r2SCANh predicts that SrTiN₂ (I4̄2d) has a formation energy of -1.51 eV per atom.